First-principles data

hydroxyl-covered monoclinic HfO2(-111) with OH densities of 2.3 nm⁻² (terminal) and 2.3 nm⁻² (bridging), surface Hf atom (bonded to 6 O, and to C of the adsorbate; 1.5 Å below the adsorbate-free surface's top heavy atom) beside intact adsorbed 1,3-dimethylimidazol-2-ylidene, coverage 0.76 per nm² by r²SCAN on r²SCAN+rVV10 geometries => Bader effective charge of hafnium in the ground state 2.65 e, Bader charge on core-ionised Hf, counting the hole's positive charge 2.76 e